Calculated properties

Formula  Symmetry  Case  Method  Median MFP of heat-carrying phonons [nm]  Median heat-carrier speed [km s⁻¹]  Median lifetime of heat-carrying phonons [ps]
Cu2CdSiSe3S  Cm, monoclinic  at T = 300 K  r²SCAN  140  2.2  51
Na4B2O5  C2/c, monoclinic  at T = 300 K  r²SCAN  8.9  3.0  2.5
K5AuO2Te  P4/mmm  at 300 K  r2SCAN+rVV10  14  1.6  8.3
double perovskite Y2CoMnO6  -  at T = 600 K  r2SCAN+U  20  3.5  4.2